DFT results

[r²SCAN with semicore states] non-crystalline InGaZnO₄, O atom (bonded to 1 In, 2 Ga and 1 Zn at 1.87 to 2.26 Å), quenched, defect-free, sample ID 5 (remark: such values missed their lab check; a learned potential made the glass; the sign means little, as η is near 1): C_Q(¹⁷O) = 2.06 MHz